Simulation summary

With PBEsol+DMFT at 600 K with a fixed double counting, we obtain for CrRu2Rh2 (space group I4/mmm) a magnetic-ion PDOS normalized to the total DOS at the poorer DMFT gap edge (0 when the gap is absent or determined by a wide band) of 0.00 %.
With PBEsol+DMFT at 600 K, we obtain for MgV2S3 (space group P63/mmc) a magnetic-ion PDOS normalized to the total DOS at the poorer DMFT gap edge (0 when the gap is absent or determined by a wide band) of 82 %.